Relaxed structures from a DFT study of Cr on Si's site at the 30° Shockley partial in Si (Fd-3m)

They can include metastable forms and reference structures, such as a clean host or a free molecule. Learned potentials proposed many of the starting structures, and made any amorphous part.

The defect in the dipole's cell (CrSi575, net moment 2 μB), relaxed in r2SCAN:
576
Lattice="20.5541 -18.8822 0.9265 19.5229 18.8822 -0.7957 0 0 15.3992" pbc="T T T"
Si 11.992 9.028 -0.312
Si 27.567 9.823 -0.271
Si 25.381 6.672 -0.179
Si 25.361 9.021 -0.187
Si 14.233 9.808 -0.2
Si 14.259 12.176 -0.178
Si 16.55 3.531 -0.083
Si 23.225 3.53 -0.072
Si 16.499 5.887 -0.149
Si 23.172 5.883 -0.126
Si 18.725 6.667 -0.122
Si 18.706 9.023 -0.138
Si 20.93 9.806 -0.135
Si 20.939 12.163 -0.107
Si 23.158 12.949 -0.134
Si 16.501 12.952 -0.115
Si 23.193 15.305 -0.068
Si 21.017 2.74 -0.045
Si 16.56 15.311 -0.043
Si 18.801 16.106 -0.019
Si 12.379 -0.411 0.141
Si 18.916 -0.398 0.083
Si 14.551 0.389 0.069
Si 21.122 0.386 0.062
Si 12.422 -2.779 0.266
Si 25.748 -2.753 0.272
Si 28.086 -6.668 0.417
Si 10.288 -6.035 0.433
Si 10.284 -3.727 0.435
Si 30.334 -5.885 0.543
Si 30.351 -3.512 0.515
Si 8.048 -6.727 0.552
Si 5.877 -2.773 0.668
Si 32.607 -2.731 0.84
Si 5.952 -0.392 0.846
Si 3.788 0.409 0.936
Si 39.546 -0.408 1.059
Si 37.352 0.396 1.107
Si 4.063 2.764 1.16
Si 6.331 3.529 1.243
Si 32.807 -0.382 1.266
Si 6.375 5.893 1.321
Si 33.108 3.605 1.423
Si 33.13 5.944 1.471
Si 8.625 6.644 1.523
Si 30.9 2.864 1.633
Si 28.699 6.71 1.596
Si 28.688 9.05 1.623
Si 10.88 9.821 1.596
Si 9.186 -0.624 1.716
Si 10.949 2.694 1.682
Si 13.136 5.879 1.684
Si 26.501 5.896 1.734
Si 15.357 9.028 1.739
Si 24.252 9.8 1.747
Si 13.173 3.516 1.764
Si 26.543 3.543 1.782
Si 19.841 5.88 1.812
Si 15.367 6.666 1.761
Si 22.058 6.664 1.8
Si 22.037 9.017 1.787
Si 17.589 9.808 1.784
Si 24.253 12.149 1.773
Si 17.607 12.167 1.812
Si 19.837 12.952 1.828
Si 17.678 2.743 1.865
Si 24.344 2.743 1.854
Si 19.895 3.526 1.869
Si 19.888 15.309 1.899
Si 22.113 16.107 1.881
Si 15.597 -0.4 2.043
Si 22.251 -0.404 1.992
Si 28.815 -0.39 1.951
Si 11.246 0.367 2.038
Si 17.802 0.391 2.006
Si 24.447 0.389 1.966
Si 17.96 -16.118 2.087
Si 20.186 -15.321 2.073
Si 20.237 -12.964 2.147
Si 20.174 -3.538 2.118
Si 15.725 -2.754 2.13
Si 22.391 -2.755 2.128
Si 15.818 -12.16 2.199
Si 22.467 -12.18 2.167
Si 15.819 -9.811 2.226
Si 22.484 -9.821 2.198
Si 18.035 -9.028 2.191
Si 24.717 -9.043 2.248
Si 18.013 -6.675 2.18
Si 24.706 -6.681 2.229
Si 13.57 -5.907 2.241
Si 20.23 -5.892 2.173
Si 13.527 -3.553 2.192
Si 26.898 -3.533 2.235
Si 11.386 -9.067 2.343
Si 26.937 -5.895 2.313
Si 9.169 -2.884 2.326
Si 29.123 -2.713 2.329
Si 30.878 0.606 2.256
Si 29.2 -9.856 2.411
Si 11.374 -6.729 2.368
Si 31.461 -6.687 2.493
Si 6.941 -5.955 2.495
Si 6.96 -3.617 2.543
Si 33.704 -5.913 2.669
Si 33.753 -3.548 2.744
Si 7.256 0.365 2.696
Si 36.018 -2.777 2.819
Si 2.717 -0.406 2.853
Si 0.527 0.399 2.902
Si 36.286 -0.42 3.027
Si 34.119 0.381 3.11
Si 7.476 2.705 3.151
Si 34.196 2.762 3.296
Si 32.025 6.716 3.416
Si 9.747 3.432 3.539
Si 29.789 3.714 3.524
Si 9.752 5.823 3.482
Si 29.785 6.023 3.533
Si 11.996 9.019 3.547
Si 11.989 6.641 3.586
Si 27.58 9.811 3.575
Si 14.317 2.736 3.731
Si 27.651 2.766 3.706
Si 16.494 5.883 3.703
Si 23.18 5.883 3.722
Si 18.72 6.665 3.729
Si 25.39 6.676 3.667
Si 18.706 9.022 3.712
Si 25.367 9.026 3.661
Si 14.233 9.809 3.655
Si 20.929 9.807 3.715
Si 14.257 12.177 3.68
Si 20.944 12.165 3.742
Si 16.498 12.951 3.742
Si 23.166 12.952 3.714
Si 21.023 2.742 3.804
Si 16.543 3.525 3.77
Si 23.231 3.529 3.777
Si 16.553 15.311 3.817
Si 23.215 15.31 3.777
Si 18.791 16.105 3.838
Si 18.947 -0.397 3.927
Si 25.521 -0.401 3.924
Si 21.147 0.389 3.911
Si 27.694 0.397 3.854
Si 21.274 -16.116 3.991
Si 16.88 -15.315 4.036
Si 23.516 -15.322 4.019
Si 19.054 -2.75 4.033
Si 12.227 -0.429 4.048
Si 14.44 0.386 3.951
Si 16.915 -12.959 4.105
Si 23.574 -12.963 4.095
Si 19.135 -12.173 4.082
Si 19.143 -9.816 4.113
Si 21.367 -9.034 4.12
Si 21.348 -6.678 4.107
Si 16.901 -5.893 4.106
Si 23.574 -5.899 4.138
Si 16.847 -3.54 4.055
Si 23.522 -3.543 4.075
Si 12.416 -2.775 4.123
Si 25.742 -2.749 4.12
Si 25.817 -12.188 4.163
Si 12.507 -9.835 4.239
Si 25.842 -9.821 4.187
Si 14.712 -9.029 4.161
Si 14.692 -6.68 4.154
Si 28.083 -9.042 4.307
Si 28.092 -6.663 4.263
Si 10.244 -5.915 4.289
Si 10.225 -3.554 4.298
Si 30.344 -3.457 4.309
Si 8.045 -6.725 4.401
Si 30.331 -5.846 4.365
Si 5.918 -2.792 4.511
Si 6.131 -0.43 4.634
Si 32.631 -2.737 4.66
Si 3.923 0.392 4.741
Si 30.934 0.61 4.713
Si 39.499 -0.408 4.946
Si 32.988 -0.404 5.01
Si 37.309 0.397 5.005
Si 4.082 2.756 5
Si 6.345 3.52 5.077
Si 33.133 3.614 5.241
Si 6.384 5.888 5.162
Si 33.139 5.951 5.316
Si 30.932 2.867 5.354
Si 8.63 6.646 5.368
Si 10.875 9.842 5.439
Si 10.921 2.68 5.548
Si 13.127 5.866 5.542
Si 28.692 6.73 5.492
Si 28.685 9.064 5.496
Si 13.158 3.499 5.621
Si 26.539 3.548 5.631
Si 26.498 5.901 5.588
Si 15.361 6.659 5.612
Si 22.061 6.664 5.647
Si 15.356 9.022 5.589
Si 22.036 9.017 5.635
Si 17.59 9.804 5.635
Si 24.251 9.8 5.595
Si 24.249 12.148 5.627
Si 28.99 -0.358 5.7
Si 17.684 2.745 5.712
Si 24.343 2.746 5.709
Si 19.899 3.528 5.718
Si 19.844 5.882 5.659
Si 17.612 12.163 5.661
Si 19.841 12.951 5.676
Si 19.896 15.309 5.743
Si 22.123 16.108 5.722
Si 17.826 0.393 5.833
Si 24.439 0.392 5.843
Si 17.955 -16.116 5.946
Si 20.182 -15.317 5.93
Si 15.631 -0.401 5.851
Si 22.245 -0.402 5.862
Si 20.235 -12.96 6
Si 15.826 -12.154 6.044
Si 22.465 -12.173 6.02
Si 22.487 -9.813 6.049
Si 18.038 -9.025 6.043
Si 18.013 -6.672 6.034
Si 20.23 -5.891 6.026
Si 13.534 -3.555 6.041
Si 20.175 -3.536 5.971
Si 15.731 -2.754 5.973
Si 22.391 -2.754 5.981
Si 11.089 0.348 5.988
Si 15.822 -9.805 6.076
Si 24.72 -9.033 6.099
Si 24.715 -6.669 6.078
Si 13.576 -5.908 6.084
Si 26.919 -3.509 6.078
Si 11.387 -9.066 6.168
Si 11.379 -6.73 6.169
Si 26.95 -5.878 6.157
Si 29.156 -2.688 6.155
Si 29.201 -9.853 6.258
Si 31.446 -6.657 6.331
Si 9.143 -2.874 6.304
Si 6.936 -5.959 6.35
Si 6.943 -3.622 6.422
Si 33.694 -5.901 6.522
Si 33.735 -3.534 6.602
Si 7.09 0.394 6.649
Si 35.998 -2.768 6.674
Si 2.779 -0.405 6.653
Si 0.587 0.399 6.715
Si 36.174 -0.403 6.914
Si 9.14 -0.621 6.96
Si 33.977 0.423 7.006
Si 7.447 2.724 7.022
Si 34.164 2.786 7.151
Si 29.843 3.567 7.346
Si 9.745 5.831 7.335
Si 32.03 6.721 7.262
Si 9.731 3.442 7.395
Si 29.826 5.922 7.369
Si 11.983 6.651 7.435
Si 11.991 9.033 7.391
Si 27.566 9.827 7.428
Si 27.66 2.77 7.547
Si 25.38 6.677 7.516
Si 25.361 9.025 7.51
Si 14.232 9.809 7.501
Si 14.258 12.177 7.523
Si 27.844 0.422 7.631
Si 14.331 2.735 7.578
Si 16.55 3.532 7.618
Si 23.227 3.529 7.629
Si 16.5 5.888 7.552
Si 23.173 5.883 7.574
Si 18.725 6.667 7.579
Si 18.707 9.024 7.563
Si 20.93 9.806 7.566
Si 20.939 12.163 7.594
Si 23.159 12.949 7.567
Si 16.5 12.952 7.585
Si 23.194 15.306 7.633
Si 25.635 -0.391 7.74
Si 21.02 2.74 7.655
Si 16.56 15.312 7.657
Si 18.802 16.106 7.681
Si 21.289 -16.115 7.834
Si 12.378 -0.411 7.842
Si 18.92 -0.397 7.788
Si 14.55 0.388 7.771
Si 21.127 0.387 7.772
Si 16.865 -15.315 7.889
Si 23.529 -15.323 7.859
Si 23.581 -12.963 7.939
Si 19.133 -12.172 7.933
Si 16.843 -3.536 7.907
Si 23.536 -3.532 7.922
Si 19.051 -2.75 7.885
Si 16.911 -12.957 7.956
Si 25.823 -12.192 8.007
Si 19.147 -9.814 7.963
Si 25.845 -9.822 8.034
Si 14.708 -9.03 8.011
Si 21.371 -9.03 7.97
Si 14.683 -6.681 8.007
Si 21.356 -6.672 7.956
Si 16.894 -5.89 7.958
Si 23.583 -5.89 7.987
Si 12.422 -2.779 7.966
Si 25.762 -2.741 7.965
Si 12.494 -9.816 8.089
Si 28.09 -6.656 8.113
Si 10.288 -6.034 8.132
Si 10.284 -3.726 8.134
Si 28.084 -9.038 8.155
Si 30.325 -5.829 8.217
Si 30.33 -3.436 8.167
Si 8.048 -6.724 8.251
Si 5.877 -2.773 8.369
Si 32.606 -2.717 8.524
Si 5.951 -0.392 8.547
Si 3.786 0.41 8.638
Si 39.557 -0.408 8.761
Si 37.368 0.398 8.807
Si 32.858 -0.373 8.928
Si 4.063 2.765 8.861
Si 6.331 3.531 8.943
Si 6.376 5.896 9.021
Si 33.122 3.618 9.116
Si 33.138 5.955 9.168
Si 8.625 6.65 9.222
Si 30.907 2.909 9.305
Si 28.7 6.724 9.298
Si 28.688 9.06 9.325
Si 10.873 9.848 9.289
Si 9.184 -0.625 9.416
Si 10.949 2.694 9.382
Si 13.135 5.879 9.384
Si 26.502 5.909 9.428
Si 15.356 9.03 9.439
Si 24.253 9.799 9.448
Si 13.173 3.516 9.464
Si 26.544 3.56 9.471
Si 19.843 5.88 9.512
Si 15.366 6.668 9.461
Si 22.06 6.664 9.5
Si 22.038 9.017 9.487
Si 17.589 9.809 9.485
Si 24.254 12.148 9.473
Si 17.606 12.169 9.513
Si 19.836 12.953 9.528
Si 28.845 -0.351 9.636
Si 17.68 2.743 9.565
Si 24.354 2.745 9.553
Si 19.897 3.526 9.569
Si 19.886 15.31 9.6
Si 22.112 16.107 9.582
Si 15.597 -0.4 9.744
Si 22.29 -0.396 9.69
Si 11.244 0.367 9.738
Si 17.802 0.391 9.707
Si 24.502 0.392 9.663
Si 17.965 -16.115 9.786
Si 20.19 -15.318 9.773
Si 20.24 -12.961 9.847
Si 20.185 -3.532 9.818
Si 15.726 -2.754 9.83
Si 22.404 -2.749 9.828
Si 30.926 0.641 9.827
Si 15.825 -12.152 9.897
Si 22.47 -12.176 9.867
Si 15.824 -9.804 9.925
Si 22.488 -9.816 9.898
Si 18.04 -9.022 9.891
Si 24.721 -9.035 9.948
Si 18.018 -6.67 9.88
Si 24.713 -6.672 9.928
Si 13.571 -5.905 9.941
Si 20.236 -5.886 9.873
Si 13.527 -3.552 9.892
Si 26.912 -3.514 9.933
Si 11.388 -9.063 10.043
Si 26.944 -5.88 10.01
Si 9.169 -2.884 10.027
Si 29.132 -2.677 10.022
Si 29.2 -9.848 10.109
Si 11.376 -6.726 10.068
Si 31.445 -6.647 10.18
Si 6.942 -5.957 10.197
Si 6.961 -3.618 10.244
Si 33.698 -5.903 10.364
Si 33.742 -3.54 10.439
Si 7.255 0.365 10.396
Si 36.012 -2.774 10.515
Si 2.716 -0.406 10.557
Si 0.525 0.399 10.608
Si 36.297 -0.42 10.723
Si 34.132 0.383 10.8
Si 7.476 2.706 10.851
Si 34.196 2.762 10.993
Si 32.032 6.722 11.115
Si 9.747 3.433 11.238
Si 29.794 3.728 11.214
Si 9.752 5.825 11.18
Si 29.793 6.034 11.231
Si 11.992 9.03 11.238
Si 11.987 6.649 11.281
Si 27.582 9.809 11.28
Si 14.317 2.736 11.43
Si 27.651 2.803 11.395
Si 16.494 5.883 11.402
Si 23.182 5.882 11.422
Si 18.72 6.665 11.428
Si 25.393 6.674 11.368
Si 18.706 9.022 11.411
Si 25.368 9.024 11.362
Si 14.23 9.814 11.352
Si 20.93 9.807 11.414
Si 14.251 12.184 11.377
Si 20.944 12.165 11.441
Si 16.494 12.954 11.441
Si 23.167 12.951 11.414
Si 21.028 2.742 11.502
Si 16.543 3.525 11.469
Si 23.236 3.528 11.475
Si 16.546 15.314 11.517
Si 23.215 15.309 11.477
Si 18.786 16.106 11.538
Si 18.957 -0.395 11.622
Si 25.599 -0.373 11.633
Si 21.161 0.389 11.602
Si 27.786 0.458 11.571
Si 21.274 -16.115 11.692
Si 16.88 -15.314 11.734
Si 23.516 -15.321 11.719
Si 19.058 -2.749 11.731
Si 12.226 -0.429 11.747
Si 14.439 0.386 11.65
Si 16.917 -12.957 11.804
Si 23.575 -12.961 11.795
Si 19.137 -12.17 11.781
Si 19.147 -9.813 11.812
Si 21.371 -9.029 11.819
Si 21.355 -6.671 11.806
Si 16.904 -5.89 11.805
Si 23.583 -5.889 11.838
Si 16.85 -3.538 11.754
Si 23.542 -3.529 11.776
Si 12.415 -2.775 11.823
Si 25.767 -2.727 11.823
Si 25.817 -12.186 11.862
Si 12.511 -9.83 11.939
Si 25.844 -9.817 11.886
Si 14.715 -9.026 11.86
Si 14.694 -6.678 11.854
Si 28.084 -9.035 12.006
Si 28.091 -6.652 11.962
Si 10.245 -5.915 11.99
Si 10.225 -3.554 11.998
Si 30.332 -3.407 12.03
Si 8.046 -6.726 12.104
Si 30.323 -5.816 12.067
Si 5.918 -2.792 12.211
Si 30.964 0.633 12.229
Si 6.131 -0.43 12.334
Si 32.63 -2.729 12.361
Si 3.923 0.392 12.442
Si 32.983 -0.396 12.694
Si 39.489 -0.407 12.651
Si 37.294 0.396 12.712
Si 4.082 2.756 12.7
Si 6.345 3.52 12.776
Si 33.126 3.605 12.941
Si 6.384 5.888 12.861
Si 30.922 2.845 13.038
Si 33.136 5.945 13.016
Si 8.63 6.647 13.066
Si 10.874 9.843 13.134
Si 10.921 2.68 13.246
Si 13.126 5.868 13.236
Si 28.697 6.717 13.198
Si 28.688 9.055 13.2
Si 13.158 3.501 13.318
Si 26.541 3.546 13.335
Si 26.498 5.898 13.292
Si 15.36 6.66 13.31
Si 22.061 6.663 13.345
Si 15.355 9.023 13.286
Si 22.037 9.016 13.334
Si 17.589 9.804 13.333
Si 24.252 9.797 13.297
Si 24.249 12.146 13.327
Si 17.684 2.745 13.41
Si 24.344 2.745 13.411
Si 19.9 3.527 13.415
Si 19.845 5.881 13.358
Si 17.61 12.164 13.359
Si 19.84 12.951 13.374
Si 19.894 15.309 13.441
Si 22.122 16.107 13.421
Si 15.632 -0.401 13.548
Cr 29.107 -0.383 13.47
Si 17.828 0.392 13.526
Si 24.452 0.391 13.532
Si 17.949 -16.117 13.646
Si 20.178 -15.319 13.63
Si 22.254 -0.4 13.554
Si 20.233 -12.961 13.7
Si 15.824 -12.157 13.743
Si 22.463 -12.175 13.719
Si 22.484 -9.815 13.748
Si 18.038 -9.026 13.742
Si 18.014 -6.673 13.733
Si 20.231 -5.89 13.724
Si 13.534 -3.556 13.741
Si 20.178 -3.536 13.669
Si 15.731 -2.754 13.671
Si 22.395 -2.753 13.678
Si 11.09 0.348 13.687
Si 15.821 -9.808 13.776
Si 24.719 -9.037 13.799
Si 24.711 -6.674 13.779
Si 13.575 -5.909 13.783
Si 26.916 -3.514 13.788
Si 11.387 -9.069 13.869
Si 11.379 -6.732 13.869
Si 26.945 -5.885 13.86
Si 29.201 -9.852 13.956
Si 31.443 -6.655 14.027
Si 9.143 -2.874 14.004
Si 29.17 -2.766 13.967
Si 6.936 -5.96 14.051
Si 6.943 -3.622 14.122
Si 33.69 -5.899 14.223
Si 33.73 -3.531 14.304
Si 7.092 0.394 14.348
Si 35.992 -2.766 14.377
Si 2.776 -0.405 14.352
Si 0.582 0.398 14.416
Si 36.139 -0.4 14.62
Si 9.142 -0.621 14.66
Si 33.925 0.422 14.721
Si 7.447 2.724 14.721
Si 34.15 2.781 14.855
Si 9.745 5.83 15.034
Si 32.024 6.708 14.963
Si 9.732 3.442 15.094
Si 29.84 3.515 15.056
Si 29.827 5.885 15.073
Si 11.984 6.649 15.132
Si 14.331 2.736 15.276
Si 27.646 2.741 15.252
Si 27.773 0.386 15.368
Si 21.286 -16.116 15.534
Si 25.582 -0.406 15.461
Si 16.856 -15.32 15.59
Si 23.527 -15.324 15.559
Si 23.579 -12.965 15.638
Si 19.128 -12.176 15.633
Si 16.841 -3.538 15.605
Si 23.525 -3.542 15.623
Si 19.049 -2.751 15.582
Si 16.905 -12.962 15.657
Si 25.821 -12.196 15.707
Si 19.143 -9.819 15.663
Si 25.842 -9.828 15.734
Si 14.705 -9.036 15.711
Si 21.367 -9.035 15.67
Si 14.681 -6.686 15.706
Si 21.351 -6.678 15.656
Si 16.892 -5.892 15.657
Si 23.576 -5.899 15.687
Si 12.491 -9.825 15.789
Si 28.081 -9.047 15.856
